compound & symmetry & case & theory & remark & A$_{iso}$(⁸⁹Y) [MHz] & A$_{dip}$(⁸⁹Y) (A∥ = A$_{iso}$ + 2A_dip) [MHz] \\
\hline
cubic Y2O3 & Ia-3 & Sb on Y's site, charge +1, spin 1/2, on the Y site with 6 O at a mean 2.28 Å, about C3 symmetry, nucleus: Y with 6 O at 2.24 to 2.32 Å, 4.02 Å from the atom with the most spin, mean of 3 alike & PBEsol on HSE06 geometries & this charge is never the stable one; the isotropic part lacks core polarization & -4.03 & -0.40 \\